DFT results

[r²SCAN] CaCrTeO6 (space group P-31c): formation energy = -2.05 eV per atom
[r²SCAN] SrHo2O4 (space group Pnma): formation energy = -3.68 eV per atom
[r²SCAN] Y(SeO4)F (space group C2/m): formation energy = -2.25 eV per atom
[r²SCAN] NH4MnAs3S6 (space group R3): formation energy = -0.38 eV per atom
[r²SCAN] Zn2TeS (space group Cm): formation energy = -0.72 eV per atom
[r²SCAN+U] Ba2FeRuO6 (space group Fm-3m): formation energy = -2.26 eV per atom
[r²SCAN] La2Cu2O2TeSe (space group P4mm): formation energy = -2.15 eV per atom
[r²SCAN] MgB2C2 (space group Pnnm): formation energy = -0.22 eV per atom